At the DFT (PBE) level, a two-dimensional crystal of W2MoTeS2Se3 shows a mixing energy relative to isostructural W2MoS3Se3 and W2MoTe3Se3 sheets of 10.88 meV/atom.
At the SevenNet-0 (machine-learned potential) level, a two-dimensional crystal of W2MoTe2SSe3 shows a mixing energy relative to isostructural W2MoS3Se3 and W2MoTe3Se3 sheets of 0.749 meV/atom.